Calculated properties

formula  symmetry  theory  result
trigonal V2MoS4Se2  P3m1, No. 156  r2SCAN+rVV10  ΔHf -1.0 eV/atom
AgCeCu2  P63/mmc  PBEsol+SOC  largest local magnetic moment (spin contribution) 0.365 μB; largest single-atom μ_orb (magnitude) 0.357 μB